1. CoNiPt (space group Cmcm), (131) slab: r²SCAN work function Φ 5.04 eV
2. Pb3Rh2Se3 (space group R-3), (11-20) slab: r²SCAN+rVV10 work function Φ 4.47 eV
3. MoNb2Se (space group P4/nmm), (001) slab: GGA-PBEsol work function Φ 3.96 eV
4. tetragonal OPd, (100) slab: r²SCAN work function Φ 5.62 eV
5. BaZn5 (space group P6/mmm), (11-20) slab: r²SCAN work function Φ 3.30 eV
6. ZnSc8Ti9N18 (space group R-3m), (0001) surface: r²SCAN work function Φ 4.41 eV
7. CaCo2Fe2 (space group I4/mmm), (103) slab: r²SCAN work function Φ 3.72 eV
8. HoPdSc (space group Pnma), (210) slab: r²SCAN work function Φ 3.49 eV
9. AlGa2Li4 (space group R-3m), (10-11) slab: r²SCAN work function Φ 2.80 eV
10. InNaPb2 (space group P4/mmm), (211) slab: r²SCAN work function Φ 3.50 eV
11. LaOs2B2 (space group Fddd), (131) surface: r²SCAN work function Φ 3.61 eV
12. AlHfZn2 (space group P4/mmm), (221) slab: GGA-PBEsol work function Φ 4.18 eV